Relaxed structures from a DFT study of a Si vacancy near the interface of Al2O3 on 4H-SiC(0001)

They can include metastable forms and reference structures, such as a clean host or a free molecule. Learned potentials proposed many of the starting structures, and made any amorphous part.

A periodic cell (Al50C75H4O81Si74), relaxed in r2SCAN:
284
Lattice="11.0974 0 0 -0.4268 11.0892 0 0.2194 0.2714 24.2736" pbc="T T T"
C 8.177 0.788 0.119
C 10.323 3.068 0.221
C 7.31 3.736 0.212
C 4.277 4.418 0.167
C 6.483 6.647 0.219
C 0.44 8.187 0.209
C 8.696 8.908 0.22
C 5.584 9.624 0.163
C 0.062 0.08 0.281
C 5.171 1.504 0.311
C 3.43 7.5 0.279
C 2.584 10.465 0.267
C 2.211 2.324 0.373
C 1.291 5.222 0.378
C 9.454 5.965 0.427
Si 6.483 0.253 0.799
Si 8.602 2.511 0.791
Si 5.604 3.258 0.842
Si 4.744 6.183 0.766
Si 6.89 8.397 0.775
Si 9 10.671 0.846
Si 0.457 1.829 0.883
Si 7.722 5.44 0.903
Si 1.706 7.001 0.873
Si 3.94 9.187 0.911
Si 0.874 9.878 0.879
Si 3.49 1.057 0.981
Si 2.637 4.042 1.003
Si 9.909 7.686 0.982
Si 10.701 4.728 1.052
C 7.091 8.5 2.61
C 6.468 0.298 2.72
C 8.598 2.515 2.726
C 5.6 3.25 2.749
C 4.679 6.013 2.656
C 3.768 9.327 2.719
C 9.036 10.667 2.742
C 3.465 1.067 2.825
C 0.487 1.794 2.777
C 2.601 4.009 2.848
C 7.725 5.459 2.789
C 1.742 6.956 2.78
C 9.879 7.696 2.836
C 0.907 9.918 2.769
C 10.71 4.73 2.884
Si 1.754 0.549 3.415
Si 9.866 1.3 3.392
Si 6.894 2.018 3.367
Si 3.907 2.79 3.437
Si 8.989 4.227 3.434
Si 6.022 4.994 3.406
Si 3.036 5.755 3.434
Si 8.127 7.193 3.401
Si 2.197 8.671 3.419
Si 10.287 9.427 3.414
Si 7.3 10.149 3.366
Si 4.351 10.903 3.417
Si 0.898 3.499 3.462
Si 0.054 6.464 3.462
C 1.751 0.543 5.306
C 9.861 1.289 5.294
C 6.876 2.015 5.277
C 3.894 2.767 5.321
C 0.899 3.495 5.338
C 8.998 4.234 5.321
C 6.014 4.974 5.297
C 3.025 5.719 5.319
C 0.048 6.459 5.338
C 8.148 7.195 5.293
C 2.171 8.674 5.308
C 10.287 9.426 5.302
C 7.301 10.15 5.269
C 4.319 10.899 5.303
C 5.149 7.917 5.488
Si 6.452 0.289 5.915
Si 3.461 1.037 5.928
Si 0.47 1.769 5.939
Si 8.573 2.51 5.93
Si 5.606 3.251 5.926
Si 2.608 3.993 5.945
Si 10.71 4.729 5.95
Si 7.719 5.474 5.929
Si 4.733 6.19 5.926
Si 9.856 7.698 5.926
Si 6.879 8.43 5.9
Si 3.872 9.177 5.915
Si 0.897 9.907 5.932
Si 9.002 10.652 5.915
Si 1.754 6.952 5.952
C 6.441 0.287 7.801
C 3.458 1.037 7.813
C 0.473 1.767 7.824
C 8.567 2.511 7.82
C 5.606 3.257 7.814
C 2.608 3.99 7.83
C 10.712 4.728 7.832
C 7.729 5.479 7.811
C 4.739 6.203 7.835
C 1.753 6.942 7.834
C 9.858 7.699 7.806
C 6.865 8.428 7.813
C 3.877 9.171 7.832
C 0.9 9.898 7.818
C 9 10.652 7.803
Si 8.134 0.781 8.443
Si 5.171 1.529 8.431
Si 10.278 2.994 8.444
Si 9.434 5.98 8.45
Si 8.575 8.927 8.442
Si 10.715 11.125 8.439
Si 2.184 2.266 8.454
Si 7.307 3.769 8.462
Si 4.319 4.476 8.454
Si 1.325 5.215 8.466
Si 6.452 6.699 8.46
Si 3.459 7.441 8.461
Si 0.467 8.171 8.456
Si 5.589 9.655 8.461
Si 2.598 10.41 8.46
C 8.112 0.776 10.34
C 5.171 1.543 10.304
C 10.265 2.981 10.326
C 4.321 4.478 10.349
C 9.451 5.996 10.321
C 8.567 8.932 10.321
C 10.719 11.111 10.324
C 2.191 2.272 10.365
C 7.316 3.791 10.378
C 1.324 5.199 10.37
C 6.46 6.696 10.35
C 3.449 7.436 10.361
C 0.476 8.158 10.351
C 5.578 9.647 10.37
C 2.601 10.418 10.365
Si 0.468 1.755 10.912
Si 8.547 2.497 10.905
Si 5.616 3.258 10.934
Si 10.685 4.723 10.949
Si 8.989 10.652 10.916
Si 6.399 0.287 10.985
Si 3.482 1.059 10.967
Si 2.616 3.995 10.959
Si 7.782 5.534 11.043
Si 4.756 6.211 10.956
Si 1.744 6.914 10.974
Si 9.851 7.717 10.967
Si 6.867 8.417 11.004
Si 3.87 9.158 10.965
Si 0.898 9.877 10.958
H 0.496 1.706 12.386
H 4.724 6.186 12.448
O 10.583 4.672 12.534
O 6.175 0.336 12.616
O 3.628 1.149 12.645
O 8.426 2.44 12.567
O 5.603 3.19 12.605
O 2.765 4.012 12.64
O 1.826 6.868 12.639
O 9.742 7.897 12.621
O 6.906 8.283 12.604
O 3.747 9.248 12.619
O 0.88 9.682 12.604
O 9.067 10.736 12.55
O 8.004 5.696 12.675
Al 4.246 10.823 13.482
Al 4.001 2.899 13.574
Al 8.113 7.433 13.565
Al 9.349 4.128 13.664
Al 2.004 8.489 13.682
Al 10.168 9.442 13.696
Al 9.563 1.058 13.752
Al 6.902 2.37 13.762
Al 2.55 5.433 13.931
O 10.32 2.637 14.136
O 10.49 11.136 14.405
O 7.96 1.035 14.609
O 5.138 1.953 14.644
O 7.735 3.779 14.598
O 8.697 8.919 14.621
O 2.713 10.156 14.601
O 3.932 4.403 14.732
O 2.877 7.096 14.731
O 0.466 8.754 14.779
O 2.042 1.713 14.869
Al 1.103 11.085 14.869
O 1.261 4.572 14.961
Al 0.703 2.826 15.051
O 9.758 5.25 15.052
O 5.156 10.458 15.134
O 7.614 6.83 15.241
Al 7.934 5.148 15.735
Al 6.685 11.183 15.779
Al 0.133 5.512 15.98
Al 3.826 9.623 16.068
Al 8.145 8.392 16.224
Al 4.741 1.392 16.256
Al 4.442 4.411 16.418
Al 2.844 7.174 16.489
O 10.959 2.406 16.629
O 0.98 6.9 16.639
Al 0.373 8.626 16.606
O 0.591 10.695 16.609
O 6.234 4.396 16.758
O 4.534 8.01 16.823
O 2.316 8.896 16.849
O 6.401 1.387 16.897
O 7.366 10.019 16.9
O 3.473 11.132 17.024
O 4.055 2.791 17.139
O 9.702 8.464 17.153
O 8.885 5.076 17.32
O 3.256 5.547 17.267
Al 0.233 0.958 17.555
O 0.342 4.717 17.636
Al 6.849 2.957 17.691
Al 10.034 3.583 17.749
O 7.291 7.451 17.717
Al 1.921 10.457 17.854
O 8.528 2.633 18.082
Al 5.628 7.784 18.206
O 1.845 1.117 18.37
Al 1.875 5.186 18.408
Al 8.649 6.492 18.362
O 9.654 11.235 18.53
Al 3.279 2.131 18.581
O 0.585 9.077 18.607
Al 7.119 10.319 18.682
O 5.54 9.489 18.885
Al 9.903 9.092 18.98
O 10.63 2.628 19.229
O 2.378 3.574 19.201
Al 9.149 1.471 19.395
O 6.164 3.465 19.356
O 9.829 7.25 19.426
O 2.688 10.016 19.356
O 4.602 1.195 19.472
O 5.36 6.463 19.515
O 7.368 0.819 19.552
O 8.182 9.3 19.604
O 1.693 6.448 19.68
Al 4.305 10.476 19.672
O 8.137 5.519 19.767
Al 1.783 8.427 19.828
Al 6.478 5.122 19.942
Al 1.011 2.847 20.105
Al 5.923 2.05 20.451
O 3.388 8.139 20.598
Al 9.436 6.29 20.924
O 10.213 9.723 20.904
O 1.519 1.374 21.027
Al 4.428 6.898 21.061
O 9.622 1.172 21.197
O 0.682 4.185 21.186
Al 1.512 5.814 21.426
Al 8.534 9.193 21.394
O 4.52 10.334 21.435
Al 11.16 0.268 21.478
O 1.369 9.083 21.52
O 4.423 2.559 21.597
O 3.424 5.473 21.596
O 11.029 6.839 21.737
O 8.292 7.405 21.719
O 7.207 2.343 21.79
O 6.45 5.151 21.781
O 5.734 7.886 21.849
O 9.253 4.692 22.016
Al 3.032 9.333 22.04
O 7.286 10.364 21.962
Al 2.982 1.446 22.115
Al 8.267 0.949 22.378
Al 7.659 3.96 22.52
Al 0.017 8.504 22.538
Al 5.766 9.607 22.477
Al 3.937 4.063 22.609
Al 6.889 6.791 22.567
Al 10.849 4.202 22.735
O 2.745 10.964 23.02
O 0.398 0.372 23.133
O 3.52 8.031 23.122
O 9.408 9.166 23.087
O 2.599 2.818 23.17
O 1.235 5.256 23.221
H 5.361 1.765 23.491
H 9.72 6.281 23.612

A periodic cell (Al50C75H4O81Si74, charge +1, net moment 1 μB), relaxed in r2SCAN:
284
Lattice="11.0974 0 0 -0.4268 11.0892 0 0.2194 0.2714 24.2736" pbc="T T T"
C 8.172 0.781 0.116
C 5.575 9.621 0.144
C 10.32 3.06 0.218
C 7.307 3.73 0.205
C 4.275 4.43 0.169
C 6.478 6.639 0.191
C 3.411 7.495 0.239
C 0.419 8.19 0.205
C 0.049 0.068 0.3
C 5.168 1.509 0.314
C 8.659 8.896 0.254
C 2.582 10.457 0.276
C 2.212 2.32 0.384
C 1.283 5.217 0.371
C 9.45 5.961 0.419
Si 4.732 6.192 0.719
Si 6.477 0.253 0.782
Si 8.599 2.504 0.78
Si 5.6 3.267 0.833
Si 1.688 6.999 0.849
Si 6.86 8.382 0.752
Si 8.986 10.66 0.848
Si 0.454 1.821 0.877
Si 7.72 5.434 0.881
Si 3.929 9.175 0.866
Si 0.872 9.873 0.877
Si 3.49 1.047 0.978
Si 2.636 4.046 0.995
Si 10.695 4.722 1.043
Si 9.892 7.682 0.978
C 6.463 0.294 2.715
C 8.592 2.507 2.721
C 5.589 3.3 2.748
C 4.774 6.413 2.688
C 6.691 8.368 2.704
C 3.492 0.998 2.828
C 0.492 1.78 2.779
C 2.645 4.034 2.848
C 7.721 5.458 2.777
C 1.726 6.949 2.767
C 9.822 7.694 2.84
C 4.04 9.034 2.769
C 0.951 9.886 2.777
C 8.992 10.617 2.755
C 10.708 4.725 2.878
C 5.175 7.932 2.89
Si 1.763 0.528 3.411
Si 9.851 1.275 3.386
Si 6.881 2.034 3.356
Si 3.92 2.766 3.425
Si 8.985 4.222 3.425
Si 6 5.06 3.369
Si 3.073 5.805 3.396
Si 8.07 7.194 3.389
Si 2.249 8.637 3.396
Si 10.3 9.411 3.408
Si 7.25 10.109 3.36
Si 4.378 10.823 3.397
Si 0.915 3.507 3.453
Si 0.027 6.466 3.451
C 1.759 0.537 5.303
C 9.855 1.282 5.291
C 6.869 2.031 5.272
C 3.902 2.756 5.312
C 0.913 3.505 5.331
C 8.993 4.239 5.316
C 6.003 5.039 5.284
C 3.059 5.767 5.304
C 0.037 6.465 5.333
C 8.097 7.205 5.296
C 2.227 8.653 5.303
C 10.302 9.421 5.3
C 7.268 10.127 5.276
C 4.344 10.848 5.298
Si 6.453 0.302 5.924
Si 3.465 1.021 5.928
Si 0.475 1.77 5.933
Si 8.572 2.513 5.929
Si 5.598 3.272 5.923
Si 2.625 4 5.938
Si 10.71 4.731 5.947
Si 7.719 5.476 5.936
Si 9.847 7.707 5.932
Si 0.918 9.906 5.934
Si 9.008 10.643 5.919
Si 4.736 6.217 5.997
Si 1.749 6.952 5.955
Si 6.878 8.439 5.991
Si 3.89 9.167 5.999
C 6.443 0.293 7.806
C 3.466 1.034 7.808
C 0.478 1.77 7.816
C 8.568 2.515 7.817
C 5.608 3.273 7.808
C 2.617 4.001 7.821
C 10.713 4.731 7.827
C 7.728 5.484 7.815
C 1.755 6.945 7.835
C 9.853 7.702 7.806
C 6.856 8.431 7.844
C 0.91 9.895 7.815
C 9 10.651 7.802
C 4.745 6.23 7.852
C 3.891 9.166 7.858
Si 8.14 0.788 8.449
Si 5.175 1.54 8.435
Si 2.189 2.271 8.449
Si 10.281 2.996 8.444
Si 10.721 11.128 8.438
Si 7.311 3.772 8.469
Si 4.321 4.484 8.462
Si 1.324 5.217 8.469
Si 9.436 5.98 8.456
Si 6.461 6.699 8.496
Si 3.45 7.444 8.496
Si 0.467 8.171 8.461
Si 8.583 8.932 8.459
Si 5.594 9.671 8.499
Si 2.6 10.415 8.472
C 8.117 0.78 10.34
C 5.173 1.551 10.303
C 10.268 2.983 10.323
C 4.323 4.487 10.35
C 9.452 5.999 10.323
C 8.569 8.936 10.33
C 10.724 11.113 10.32
C 2.196 2.278 10.356
C 7.317 3.795 10.38
C 1.326 5.203 10.369
C 6.461 6.7 10.369
C 3.45 7.441 10.381
C 0.477 8.159 10.35
C 5.583 9.656 10.389
C 2.605 10.421 10.367
Si 0.473 1.759 10.91
Si 8.551 2.502 10.91
Si 5.617 3.264 10.944
Si 8.995 10.657 10.923
Si 6.404 0.299 10.997
Si 3.484 1.065 10.969
Si 2.617 4 10.963
Si 10.687 4.724 10.951
Si 4.758 6.215 10.976
Si 1.742 6.916 10.987
Si 9.854 7.718 10.976
Si 6.871 8.423 11.022
Si 3.873 9.167 10.985
Si 0.9 9.878 10.963
Si 7.786 5.536 11.054
H 0.508 1.712 12.383
O 10.582 4.673 12.533
H 4.726 6.183 12.466
O 6.18 0.358 12.623
O 3.624 1.152 12.64
O 8.426 2.443 12.566
O 5.596 3.194 12.61
O 2.762 4.016 12.639
O 1.821 6.87 12.646
O 9.746 7.898 12.625
O 6.909 8.288 12.617
O 3.757 9.263 12.631
O 0.884 9.677 12.603
O 9.072 10.742 12.553
O 8.008 5.7 12.681
Al 4.249 10.84 13.5
Al 3.985 2.895 13.587
Al 8.118 7.436 13.578
Al 9.352 4.129 13.671
Al 1.998 8.492 13.699
Al 10.176 9.442 13.709
Al 9.57 1.059 13.763
Al 6.901 2.365 13.763
Al 2.549 5.436 13.944
O 10.326 2.639 14.131
O 10.504 11.14 14.401
O 7.965 1.034 14.611
O 5.129 1.936 14.639
O 7.735 3.777 14.597
O 8.7 8.922 14.624
O 2.711 10.167 14.607
O 3.93 4.403 14.735
O 2.877 7.101 14.735
O 0.464 8.748 14.784
O 2.055 1.736 14.856
Al 1.114 11.109 14.881
O 1.258 4.581 14.963
Al 0.705 2.836 15.053
O 9.757 5.255 15.051
O 5.161 10.455 15.138
O 7.613 6.833 15.245
Al 7.927 5.147 15.736
Al 6.689 11.183 15.782
Al 0.129 5.518 15.986
Al 3.829 9.625 16.074
Al 8.145 8.394 16.228
Al 4.746 1.395 16.263
Al 4.444 4.417 16.421
Al 2.844 7.178 16.496
O 10.961 2.406 16.625
O 0.982 6.902 16.648
Al 0.376 8.629 16.612
O 0.596 10.712 16.613
O 6.238 4.4 16.755
O 4.533 8.012 16.825
O 6.407 1.391 16.895
O 2.314 8.902 16.854
O 7.37 10.021 16.903
O 3.478 11.135 17.03
O 4.059 2.796 17.138
O 9.704 8.468 17.15
O 8.884 5.071 17.317
O 3.257 5.55 17.27
Al 0.234 0.97 17.573
O 0.341 4.716 17.638
Al 6.857 2.96 17.688
Al 10.037 3.58 17.747
O 7.293 7.452 17.72
Al 1.921 10.468 17.856
O 8.534 2.63 18.086
Al 5.628 7.784 18.206
O 1.849 1.129 18.381
Al 1.874 5.188 18.409
Al 8.646 6.483 18.36
O 9.661 11.225 18.543
Al 3.286 2.142 18.582
O 0.578 9.082 18.608
Al 7.12 10.319 18.684
O 5.541 9.491 18.883
Al 9.897 9.086 18.97
O 10.643 2.61 19.218
O 2.384 3.58 19.206
Al 9.153 1.466 19.397
O 6.166 3.462 19.35
O 9.827 7.246 19.419
O 2.678 10.029 19.361
O 4.605 1.2 19.468
O 5.36 6.46 19.51
O 7.371 0.819 19.556
O 8.186 9.305 19.608
O 1.688 6.45 19.682
Al 4.301 10.481 19.656
O 8.138 5.508 19.763
Al 1.778 8.427 19.818
Al 6.475 5.117 19.933
Al 1.02 2.838 20.102
Al 5.932 2.045 20.442
O 3.392 8.146 20.57
Al 9.437 6.285 20.916
O 1.521 1.371 21.047
Al 4.416 6.897 21.046
O 10.208 9.703 20.953
O 9.628 1.172 21.201
O 0.677 4.179 21.18
Al 1.502 5.815 21.422
Al 8.518 9.185 21.398
O 4.513 10.343 21.422
Al 11.162 0.265 21.488
O 1.366 9.08 21.509
O 4.429 2.56 21.599
O 3.419 5.475 21.596
O 11.02 6.839 21.74
O 8.281 7.396 21.696
O 7.208 2.338 21.79
O 6.443 5.142 21.773
O 5.721 7.885 21.845
O 9.25 4.686 22.015
Al 3.026 9.338 22.011
O 7.278 10.366 21.955
Al 2.998 1.441 22.116
Al 8.267 0.945 22.37
Al 7.657 3.956 22.508
Al 6.882 6.784 22.539
Al -0.01 8.525 22.516
Al 5.758 9.61 22.453
Al 3.941 4.067 22.603
Al 10.844 4.191 22.724
O 2.758 10.956 23.026
O 0.382 0.32 23.148
O 3.486 8.028 23.089
O 9.355 9.134 23.114
O 2.618 2.808 23.184
O 1.23 5.241 23.217
H 5.359 1.782 23.493
H 9.728 6.281 23.606

A periodic cell (Al50C75H4O81Si74, charge +1, net moment 1 μB), relaxed in r2SCAN:
284
Lattice="11.0974 0 0 -0.4268 11.0892 0 0.2194 0.2714 24.2736" pbc="T T T"
C 8.174 0.784 0.119
C 4.274 4.41 0.15
C 10.32 3.064 0.215
C 7.308 3.732 0.206
C 6.481 6.642 0.21
C 0.429 8.183 0.198
C 8.693 8.905 0.231
C 5.578 9.617 0.175
C 0.059 0.078 0.268
C 5.17 1.499 0.308
C 3.42 7.496 0.269
C 2.561 10.476 0.255
C 2.208 2.323 0.361
C 1.285 5.216 0.368
C 9.452 5.96 0.422
Si 4.738 6.166 0.735
Si 6.481 0.249 0.804
Si 8.599 2.509 0.788
Si 5.604 3.255 0.835
Si 6.885 8.383 0.771
Si 0.454 1.83 0.878
Si 7.723 5.433 0.897
Si 1.696 6.996 0.865
Si 3.926 9.18 0.9
Si 0.862 9.863 0.879
Si 8.989 10.667 0.851
Si 3.488 1.06 0.978
Si 2.638 4.04 0.994
Si 10.697 4.721 1.048
Si 9.908 7.675 0.981
C 4.673 6.004 2.618
C 7.121 8.492 2.625
C 6.465 0.291 2.724
C 8.594 2.512 2.723
C 5.598 3.249 2.744
C 3.716 9.352 2.715
C 9.029 10.664 2.743
C 3.46 1.06 2.819
C 0.483 1.79 2.772
C 2.599 4.005 2.84
C 7.727 5.457 2.785
C 1.737 6.954 2.773
C 9.883 7.691 2.835
C 0.896 9.92 2.763
C 10.708 4.726 2.879
Si 1.748 0.549 3.419
Si 9.863 1.3 3.396
Si 6.892 2.019 3.371
Si 3.909 2.789 3.438
Si 8.99 4.222 3.436
Si 6.025 4.985 3.397
Si 3.028 5.75 3.425
Si 8.155 7.172 3.42
Si 2.163 8.664 3.433
Si 10.282 9.422 3.422
Si 7.305 10.165 3.391
Si 4.351 10.918 3.435
Si 0.898 3.496 3.462
Si 0.053 6.456 3.466
C 1.752 0.547 5.305
C 9.864 1.295 5.293
C 6.877 2.022 5.277
C 3.895 2.773 5.317
C 0.903 3.5 5.335
C 8.999 4.237 5.32
C 6.016 4.986 5.287
C 3.032 5.732 5.309
C 0.051 6.461 5.337
C 8.155 7.199 5.301
C 2.171 8.68 5.311
C 10.289 9.43 5.304
C 7.307 10.16 5.279
C 4.32 10.909 5.308
C 5.165 7.947 5.485
Si 6.455 0.301 5.927
Si 3.459 1.048 5.935
Si 0.473 1.776 5.944
Si 8.575 2.516 5.936
Si 5.607 3.261 5.928
Si 2.61 4.002 5.946
Si 7.722 5.477 5.936
Si 4.737 6.199 5.929
Si 9.863 7.701 5.937
Si 6.896 8.443 5.921
Si 3.87 9.194 5.932
Si 0.896 9.915 5.941
Si 9.009 10.662 5.926
Si 10.712 4.732 5.954
Si 1.756 6.955 5.958
C 6.445 0.295 7.805
C 3.461 1.045 7.813
C 0.478 1.774 7.823
C 8.57 2.517 7.82
C 5.609 3.266 7.811
C 2.613 4 7.827
C 10.715 4.733 7.832
C 7.733 5.485 7.812
C 4.744 6.217 7.827
C 1.757 6.948 7.834
C 9.863 7.705 7.81
C 6.874 8.436 7.818
C 3.88 9.179 7.832
C 0.904 9.905 7.821
C 9.005 10.659 7.807
Si 5.174 1.539 8.436
Si 10.281 3 8.448
Si 10.72 11.133 8.447
Si 8.139 0.789 8.45
Si 2.188 2.275 8.458
Si 7.31 3.776 8.466
Si 4.323 4.489 8.454
Si 1.327 5.222 8.47
Si 9.437 5.985 8.455
Si 6.457 6.707 8.466
Si 3.462 7.449 8.466
Si 0.472 8.177 8.462
Si 8.581 8.934 8.452
Si 5.594 9.662 8.469
Si 2.602 10.418 8.467
C 8.117 0.782 10.342
C 5.174 1.551 10.304
C 10.269 2.987 10.327
C 4.325 4.487 10.346
C 9.454 6.001 10.323
C 8.572 8.939 10.326
C 10.724 11.118 10.327
C 2.196 2.28 10.364
C 7.319 3.797 10.378
C 1.327 5.205 10.37
C 6.463 6.703 10.351
C 3.454 7.443 10.361
C 0.481 8.164 10.353
C 5.583 9.654 10.371
C 2.606 10.425 10.366
Si 0.473 1.763 10.916
Si 8.552 2.504 10.909
Si 5.62 3.266 10.936
Si 8.995 10.658 10.921
Si 6.403 0.294 10.989
Si 3.486 1.066 10.97
Si 2.621 4.003 10.96
Si 10.689 4.728 10.953
Si 7.785 5.54 11.046
Si 4.761 6.219 10.96
Si 1.749 6.919 10.977
Si 9.856 7.722 10.973
Si 6.871 8.423 11.008
Si 3.874 9.165 10.969
Si 0.903 9.883 10.963
H 0.505 1.716 12.39
O 10.586 4.675 12.536
H 4.729 6.192 12.451
O 6.179 0.345 12.618
O 3.63 1.154 12.645
O 8.431 2.446 12.568
O 5.605 3.196 12.605
O 2.769 4.017 12.638
O 1.83 6.872 12.639
O 9.746 7.9 12.624
O 6.908 8.289 12.606
O 3.753 9.255 12.621
O 0.886 9.687 12.607
O 9.072 10.74 12.554
O 8.005 5.702 12.676
Al 4.249 10.829 13.486
Al 4.005 2.904 13.575
Al 8.114 7.436 13.567
Al 9.354 4.126 13.668
Al 2.006 8.489 13.685
Al 10.17 9.443 13.701
Al 9.568 1.059 13.76
Al 6.904 2.37 13.762
Al 2.553 5.434 13.934
O 10.326 2.637 14.139
O 10.494 11.136 14.41
O 7.964 1.036 14.611
O 5.141 1.952 14.641
O 7.738 3.778 14.598
O 8.697 8.923 14.621
O 2.715 10.155 14.605
O 3.935 4.404 14.731
O 2.879 7.097 14.731
O 0.468 8.751 14.778
O 2.048 1.712 14.873
Al 1.108 11.086 14.869
O 1.264 4.571 14.962
Al 0.708 2.825 15.055
O 9.759 5.252 15.053
O 5.156 10.464 15.139
O 7.616 6.833 15.243
Al 7.934 5.148 15.731
Al 6.689 11.182 15.779
Al 0.135 5.511 15.978
Al 3.827 9.622 16.069
Al 8.147 8.391 16.222
Al 4.744 1.386 16.251
Al 4.445 4.41 16.415
Al 2.847 7.172 16.489
O 10.962 2.399 16.633
O 0.983 6.897 16.643
Al 0.378 8.623 16.601
O 0.596 10.69 16.611
O 6.235 4.398 16.756
O 4.538 8.011 16.82
O 6.403 1.383 16.898
O 2.318 8.892 16.856
O 7.368 10.019 16.903
O 3.476 11.13 17.033
O 4.059 2.788 17.134
O 9.706 8.465 17.15
O 8.879 5.065 17.32
O 3.26 5.545 17.267
Al 0.236 0.95 17.552
O 0.339 4.713 17.634
Al 6.854 2.956 17.677
Al 10.034 3.576 17.745
O 7.298 7.451 17.72
Al 1.923 10.454 17.856
O 8.53 2.62 18.078
Al 5.633 7.782 18.196
O 1.843 1.116 18.379
Al 1.874 5.182 18.398
Al 8.65 6.481 18.356
O 9.666 11.228 18.545
Al 3.282 2.129 18.571
O 0.581 9.077 18.613
Al 7.117 10.317 18.681
O 5.543 9.482 18.893
Al 9.899 9.081 18.965
O 10.624 2.629 19.238
O 2.382 3.571 19.198
O 6.171 3.457 19.349
Al 9.152 1.468 19.393
O 9.826 7.247 19.421
O 2.688 10.01 19.36
O 4.6 1.192 19.474
O 5.365 6.454 19.503
O 7.366 0.815 19.564
O 8.187 9.309 19.607
O 1.691 6.443 19.675
Al 4.305 10.476 19.663
O 8.141 5.512 19.766
Al 1.782 8.417 19.816
Al 6.481 5.111 19.928
Al 1.016 2.837 20.095
Al 5.939 2.037 20.433
O 3.385 8.127 20.595
Al 9.435 6.285 20.915
O 10.212 9.695 20.945
O 1.519 1.364 21.035
Al 4.432 6.883 21.032
O 9.623 1.156 21.202
O 0.689 4.174 21.185
Al 1.511 5.809 21.413
Al 8.518 9.187 21.392
O 4.506 10.333 21.437
Al 11.162 0.258 21.467
O 1.369 9.079 21.513
O 4.43 2.551 21.597
O 3.424 5.47 21.591
O 11.025 6.831 21.735
O 8.29 7.4 21.713
O 7.208 2.336 21.792
O 6.447 5.144 21.774
O 5.724 7.875 21.847
O 9.252 4.687 22.015
Al 3.028 9.321 22.017
O 7.271 10.354 21.972
Al 2.996 1.44 22.099
Al 8.261 0.94 22.37
Al 7.658 3.954 22.509
Al -0.004 8.512 22.506
Al 5.751 9.594 22.473
Al 3.94 4.057 22.591
Al 6.886 6.782 22.552
Al 10.848 4.197 22.722
O 2.737 10.957 23.031
O 0.384 0.342 23.136
O 3.52 8.049 23.125
O 9.378 9.153 23.106
O 2.601 2.805 23.166
O 1.235 5.25 23.218
H 5.363 1.761 23.488
H 9.722 6.279 23.608
